Computed values

compound  symmetry  case  theory  remark  result
Y3CuSiSe7  P6_3, #173  -  r2SCAN  -  K/G 2.05; longitudinal elastic wave velocity (vl) 4.25 km/s; transverse acoustic velocity 2.31 km/s; Debye-averaged speed of sound 2.58 km/s; Debye characteristic temperature 269 K; minimum lattice thermal conductivity κ_min 0.61 W/mK
Ge2O3(SO4)  Pmn21  -  r2SCAN+rVV10  -  electric field gradient Vzz at Ge 8.18 ×10²¹ V/m²; η of the EFG at Ge 0.36; magnitude of the Ge quadrupole coupling constant 38.8 MHz; Ge NQR frequency ν_NQR (highest line) 6.40 MHz; electric field gradient Vzz at S -7.97 ×10²¹ V/m²; η of the EFG at S 0.55
OsTc2O8 (osmium technetium oxide)  P-3m1, #164  189Os Mössbauer spectrum  r2SCAN+rVV10  -  isomer shift δ at the Os site referred to the iridium-189 source 1.31 mm/s
intermetallic LaMgBi2  P4/nmm, #129  -  r2SCAN+rVV10  -  formation energy per atom -0.7 eV/atom
BaCoTe2O8  C2/m, #12  -  r2SCAN+U  -  ⟨μ_spin(Co)⟩ including induced moments 3 μ_B
Y6Zn2Sb (yttrium zinc antimonide)  Immm, #71  -  r2SCAN  -  color coordinate L* 76; CIE 1976 a* coordinate 2; CIE b* 6; chroma C* 6
intermetallic CaTaPd6  P4/mmm, #123  -  r2SCAN  -  formation energy per atom -0.6 eV/atom
HoNiO3 perovskite  Pnma, #62  -  HSE06  4f levels left out  calculated electronic band gap 0.0 eV
intermetallic Ru3Zn  P-6m2, #187  -  r2SCAN  -  electric field gradient Vzz at Zn -5.33 ×10²¹ V/m²; η of the EFG at Zn 0.00; magnitude of the Zn quadrupole coupling constant 15.7 MHz; Zn NQR frequency ν_NQR (highest line) 4.72 MHz
Y2Ni4ZnSi3 (yttrium nickel zinc silicide)  P-4m2, #115  -  r2SCAN  -  real permittivity ε′ at 633 nm -2.8; Im(ε) at 633 nm 14
intermetallic Ba3IrIn3  C2/m, #12  -  r2SCAN  -  volume 35 A^3/atom
Na5LaW4O16 (sodium lanthanum tungsten oxide)  I4_1/a, #88  -  r2SCAN  -  cohesive energy including spin-orbit coupling 5.79 eV/atom
C8H6AgN3  P2_1/c, #14  -  r2SCAN+rVV10  -  me* 1.90 m0
HfZrPd2Cu2Al2  P-4m2  -  r2SCAN  -  DOS(EF) (with SOC) 0.36 per eV per atom
TiTa3In2C2 (titanium tantalum indium carbide)  P3m1, #156  -  r2SCAN  -  density of states at the Fermi level 0.37 per eV per atom
BaGdAgSe3 (barium gadolinium silver selenide)  Cmcm, #63  -  r2SCAN+rVV10  -  electron DOS mass mde 0.82 m0; effective DOS Nc (T = 300 K) 1.9e+19 cm^-3; splitting between the lowest CB and the next like-spin CB 0.22 eV; effective mass of a hole (m*h) 0.71 m0; valence band DOS mass 0.77 m0; hole effective density of states (Nv) at 300 K 1.7e+19 cm^-3
K5TcO6  C2/m  -  HSE06  -  calculated minimum direct band gap 2.91 eV; calculated SOC-corrected band gap 2.87 eV
Li2Cu2UTe4  C2/m  -  r2SCAN+rVV10  -  Bader volume averaged over Li sites 4.3 Å³; Bader volume averaged over Cu sites 15.3 Å³; Bader volume averaged over U sites 22.0 Å³; Bader volume averaged over Te sites 41.7 Å³
ScVO2Br2  Pmm2, #25  -  r2SCAN+U+rVV10  -  volume 19 A^3/atom
Rb2Pt3Se4  Fmmm  -  r2SCAN + spin-orbit coupling  -  spin-orbit-induced spin splitting in the valence band 0.00 meV; VB spin-splitting coefficient α 0.00 eV Å; energy separation of the spin-split conduction bands 0.00 meV; spin-splitting strength α in the conduction band 0.00 eV Å
CaRh2PdB (calcium rhodium palladium boride)  P4/mmm, #123  -  r2SCAN  -  Drude plasma energy ħΩ_p 3.71 eV; RMS Fermi velocity 3.45 ×10⁵ m/s; λ × ρ0 14.2 ×10⁻¹⁶ Ω m²; minimum plasma frequency 3.55 eV; ωp,max 3.79 eV; resistivity scaling figure of merit ρλ for the best axis 13.2 ×10⁻¹⁶ Ω m²
RbScSe2 (rubidium scandium selenide)  P6_3/mmc, #194  -  r2SCAN+rVV10  -  calculated electronic band gap 1.8 eV
Pr2Co3Ge5 (praseodymium cobalt germanide)  Ibam, #72  -  r2SCAN  -  average net Bader charge per Pr atom 1.53 e; average net Bader charge per Co atom -0.35 e; average net Bader charge per Ge atom -0.40 e
K3NaRh2O6 (potassium sodium rhodium oxide)  C2/m, #12  -  r2SCAN  -  volume 13 A^3/atom
intermetallic Zr6FeRu5  Immm, #71  -  r2SCAN  -  resistivity × MFP, worst axis 27.0 ×10⁻¹⁶ Ω m²
Ca2MnTiO6 (calcium manganese titanium oxide)  I4/m, #87  -  r2SCAN+U  -  Mn 3d orbital occupancy per atom 4.8; occupied Mn 3d band center relative to the valence band maximum -3.91 eV; Ti 3d orbital occupancy per atom 2.0; occupied Ti 3d band center relative to the valence band maximum -3.36 eV; O 2p orbital occupancy per atom 5.1; occupied O 2p band center relative to the valence band maximum -2.32 eV
intermetallic VMo6  R-3m, #166  -  r2SCAN  -  rigidity modulus 118 GPa; E 308 GPa; lateral contraction ratio ν 0.30; density 9.72 g/cm³; bulk modulus −V(∂P/∂V) 263 GPa; AU 0.33
BaMoF5 (barium molybdenum fluoride)  C2/c, #15  -  HSE06  -  size of the largest magnetic moment inside any molybdenum atomic sphere 1.71 μ_B
intermetallic HfCr2Al5  I4/mmm, #139  -  r2SCAN  -  optical absorption per unit volume of a small spherical particle in water between 400 and 700 nm 12 μm²/μm³; optical absorption per unit volume of a small spherical particle in water between 700 and 1350 nm 4.1 μm²/μm³
Ba2AuP (barium gold phosphide)  Fm-3m, #225  -  r2SCAN+rVV10  -  splitting of the top two valence bands 0.62 eV
Ba3CeVS6 (barium cerium vanadium sulfide)  R-3c, #167  -  r2SCAN+rVV10  -  formation energy per atom -2.2 eV/atom
BaCu2F8 (barium copper fluoride)  C2, #5  -  r2SCAN  -  effective mass of holes at 2° to the c-axis 6.2 m0; m*h,b 7.6 m0; effective mass of holes at 2° to the bc-plane normal 16 m0